Simulation summary

[r2SCAN] Ni2GaSi2 (space group #139): net magnetization = 0.00 μB per atom
[r2SCAN+rVV10] CsInB2N2 (space group #187): net magnetization = 0.00 μB per atom
[r2SCAN+rVV10] Ca2BiRu2O7 (space group #36) (remark: the magnetic order is undecided): net magnetization = 0.00 μB per atom
[r2SCAN] Ac3GeS2 (space group #71): net magnetization = 0.00 μB per atom